{"compound": "Zr12In3Ga", "space_group": "P4/mmm", "method": "r²SCAN", "imaginary part of the dielectric constant due to interband transitions at 3 eV": 15, "imaginary part of the dielectric constant due to interband transitions at 5 eV": 5.3}